Computed values

Calculations on BiGeTe2 (R-3m, no. 166) with DFT-r2SCAN yield a lowest zone-center optical phonon frequency (negative if imaginary) of 33.38 1/cm.

Calculations on CoGe2 (Fm-3m) with WC yield an electronic DOS in a window of about ±0.2 eV centered on the Fermi energy of 0.454 states/eV per atom and an avg. Fermi velocity vF of 6.093 10⁵ m/s.

With HISS, we obtain for CaScNi2Ga2 (P-3m1, no. 164) an incompressibility of 75 GPa.

Calculations on NaMgLaAg (F-43m, no. 216) with DFT-PBEsol (remark: without LO-TO splitting) yield an ω_max(Γ) of 198 1/cm.